Q: What does DFT (r2SCAN) give for Ca5TaN5 (#57)?
A: The rms displacement along one axis at 0 K (Ca) is 0.047 Å, the rms displacement along one axis at 0 K (Ta) is 0.028 Å and the rms displacement along one axis at 0 K (N) is 0.060 Å.

Q: What does r2SCAN+rVV10 give for CrPSeS3 (#12)?
A: The rms displacement along one axis at 0 K (Cr) is 0.044 Å, the rms displacement along one axis at 0 K (P) is 0.047 Å, the rms displacement along one axis at 0 K (Se) is 0.042 Å and the rms displacement along one axis at 0 K (S) is 0.055 Å.

Q: What does r2SCAN+rVV10 give for K2ZnTe2 (Ibam)?
A: The rms displacement along one axis at 0 K (K) is 0.068 Å, the rms displacement along one axis at 0 K (Zn) is 0.051 Å and the rms displacement along one axis at 0 K (Te) is 0.045 Å.

Task: estimate the r2SCAN+rVV10 result for Cs2SnS3 (C2/m).
Answer: rms displacement along one axis at 0 K (Cs) 0.053 Å, rms displacement along one axis at 0 K (Sn) 0.043 Å and rms displacement along one axis at 0 K (S) 0.066 Å